First-principles data

layered hexagonal (held flat) GaN with Ca on 8.33% of the cation sites and Ti on 8.33% of the cation sites, clamped to the wurtzite phase's (0001) plane at +2% biaxial strain, one quasi-random Ga40Ca4Ti4N48 cell | r²SCAN+rVV10 | effective coordination of Ga atoms: 3.3 | mean bond length around Ga: 1.907 angstrom | effective coordination of Ca atoms: 4.4 | mean bond length around Ca: 2.213 angstrom | effective coordination of Ti atoms: 4.1 | mean bond length around Ti: 1.954 angstrom
ZB GaN containing 25% chromium (cation basis), fully relaxed Ga36Cr12N48 supercell, one special quasi-random structure | r²SCAN+rVV10 | effective coordination of Ga atoms: 4.0 | mean bond length around Ga: 1.945 angstrom | effective coordination of Cr atoms: 4.0 | mean bond length around Cr: 1.949 angstrom | effective coordination of N atoms: 4.0 | mean bond length around N: 1.946 angstrom